* cubic ReTeSe (111) surface [F-43m]: r²SCAN+rVV10 (remark: may be polar) surface energy γ 1.01 J m⁻²
* rhombohedral TbFe₆Ge₄ (01-12) surface [R-3m]: r²SCAN surface energy γ 1.26 J m⁻²